First-principles data

Crystal & Space group & System & Method & Result \\
\hline
CdSiN$_2$ & I-42d & ε$_{biax}$ = +2.4% in the (001) plane, all other strains zero & r²SCAN & energy relative to the unstrained cell 17.38 meV/atom; mean in-plane stress, positive in tension 9.342 GPa \\
CsKPdGe2 & P-6m2 & (10-10)-plane biaxial strain: -1% & B3LYP & energy relative to the unstrained cell 1.995 meV/atom; mean in-plane stress, positive in tension -0.713 GPa \\
B$_2$NP & R3m & (10-10)-plane biaxial strain: +1.5% & r²SCAN & energy relative to the unstrained cell 6.660 meV/atom; mean in-plane stress, positive in tension 8.159 GPa \\
Mg$_6$ZnO$_7$ & I4/mmm & (110)-plane biaxial strain: +1.6% & PET-OMAD-S (machine-learned potential) & energy relative to the unstrained cell 4.429 meV/atom; mean in-plane stress, positive in tension 4.525 GPa \\
La$_3$AuS$_6$ & P-1 & (001)-plane biaxial strain: -2.4% & r²SCAN & energy relative to the unstrained cell 9.901 meV/atom; mean in-plane stress, positive in tension -2.574 GPa \\
gahnite (zinc aluminate) & - & -0.75% [111] uniaxial strain & GGA-PBEsol & energy relative to the unstrained cell 0.566 meV/atom; uniaxial stress, positive in tension -2.551 GPa \\
Cs$_3$K$_2$AuSb$_2$ & R-3m & (0001)-plane biaxial strain: -1.2% & optB88-vdW & energy relative to the unstrained cell 1.595 meV/atom; mean in-plane stress, positive in tension -0.525 GPa \\
rock-salt indium mononitride & Fm-3m & -0.5% [111] uniaxial strain & r²SCAN & energy relative to the unstrained cell 0.321 meV/atom; uniaxial stress, positive in tension -1.632 GPa \\
In$_3$Al$_2$P$_4$Sb & Imm2 & +1.6% [100] uniaxial strain & r²SCAN & energy relative to the unstrained cell 1.944 meV/atom; uniaxial stress, positive in tension 1.540 GPa \\
scheelite-type zirconium orthogermanate & - & (001)-plane biaxial strain: +4.5% & rigid-ion Morse (force field) & energy relative to the unstrained cell 68.42 meV/atom; mean in-plane stress, positive in tension 20.32 GPa \\
PbCl$_2$ (plumbous chloride) & P2$_1$/m & ε$_{biax}$ = +1.5% in the (100) plane, all other strains zero & HSE & energy relative to the unstrained cell 2.021 meV/atom; mean in-plane stress, positive in tension 0.680 GPa \\
Bi2GeO5 & Cmc21 & +1.5% biaxial strain in the (100) plane, other dimensions held & PET-OMAD-S (machine-learned potential) & energy relative to the unstrained cell 2.825 meV/atom; mean in-plane stress, positive in tension 1.967 GPa \\
D022 VNi$_3$ & - & +3.38% shear deformation between [100] and [001] & MEAM (force field) & energy relative to the unstrained cell 4.492 meV/atom; shear stress 3.555 GPa \\
Tl2SiSe3 & P-1 & -2.4% biaxial strain in the (001) plane, other dimensions held & r²SCAN & energy relative to the unstrained cell 4.624 meV/atom; mean in-plane stress, positive in tension -1.130 GPa \\
In$_2$Ga$_2$AsP$_2$Sb & P2 & (100)-plane biaxial strain: -2% & LDA & energy relative to the unstrained cell 6.241 meV/atom; mean in-plane stress, positive in tension -2.061 GPa \\
Pb$_6$CdSe$_7$ & I4/mmm & (110)-plane biaxial strain: -0.5% & r²SCAN & energy relative to the unstrained cell 0.587 meV/atom; mean in-plane stress, positive in tension -0.668 GPa \\